Calculated properties

compound, symmetry, method, remark, σ/τ at zero doping and T = 600 K [×10¹⁸ per Ω m s]
In2MoO6, P42/mnm, r2SCAN with spin–orbit coupling, "The undoped crystal's own electrons and holes change the coefficient by 10 μV/K or more up to 10¹⁸ per cm³ at 900 K, and the second set's often at heavier doping and lower temperature too. Those values hang on the gap, and on giving electrons and holes the same relaxation time. r2SCAN usually makes a gap too narrow. HSE06 gives these bands a gap of 2.32 eV", 1.2e-05